Calculated properties

- ZrHfN2 (P-6m2, #187), (0001) biaxial strain, ε_∥ = -3%, ε_⊥ = 0: PBE (remark: doubtful) average electron speed at the Fermi level 5.028 10⁵ m/s
- B2 ZnY: WC average electron speed at the Fermi level 2.927 10⁵ m/s